Calculated properties

A zinc-on-aluminum substitution in tetragonal ordered Ga₀.₅Al₀.₅Sb (P-4m2) (chemically ordered alloy) was studied in HSE06, where its distance from the Zn atom to its nearest neighbour, Sb (charge -1) equals 2.62 Å and its displacement of the Zn atom from the lattice site (charge -1) equals 0.01 Å.